First-principles data

| Formula | Case | Functional | Remark | Result |
|---|---|---|---|---|
| a free-standing (100) film of 8 cation layers cut from tetragonal (P42/nmc) Hf0.5Zr0.5O2 | indexed on a 3.6 × 3.6 × 5.2 Å cell, Hf and Zr in alternate planes, at -3% biaxial strain, bare | LDA on r²SCAN+rVV10 geometries | not checked against measurements; the film left that phase as it relaxed, and what it became depends on the search | surface excess energy per unit area, averaged over both sides and referenced to the equally strained crystal 1.648 J m⁻²; total energy minus that of the strain-free bulk P21/c structure 546.3 meV per cation; absolute vacuum-level difference between the two surfaces 0.17 eV |
| unsupported 6-cation-layer ZrO₂ (001) slab cleaved from the tetragonal P42/nmc phase | top and bottom surfaces each with 1 HCl added per 26 Å², Miller indices of the 3.6 × 3.6 × 5.2 Å cell | r²SCAN+rVV10 | not checked against measurements; the film left that phase as it relaxed, and what it became depends on the search | surface excess energy per unit area relative to the parent crystal and gaseous HCl at 0 K, averaged over both sides 0.524 J m⁻²; E − E_ref (ref.: bulk monoclinic P21/c with isolated HCl at 0 K) 201.9 meV per cation; mean HCl uptake energy per molecule, relative to the adsorbate-free film (negative if downhill) -1.814 eV |
| slab model of the orthorhombic Pca21 HfO₂ (100) surface (free-standing, 2 cation layers) | polarization axis c, lattice free to relax in plane, areas based on the as-cleaved geometry, adsorbate-free | LDA on r²SCAN+rVV10 geometries | not checked against measurements; the film left that phase as it relaxed, and what it became depends on the search | slab energy in excess of the bulk crystal divided by the total area of both surfaces 1.069 J m⁻²; total energy relative to the bulk m-phase (P21/c) 891.4 meV per cation; absolute vacuum-level difference between the two surfaces 0.00 eV |